First-principles data

Task: estimate the r²SCAN+D3(BJ)-ATM result for a neutral Al vacancy in AgAlSiTe4 [I-4] (35-atom cell, from the pure elements).
Answer: ΔE_f 3.0 eV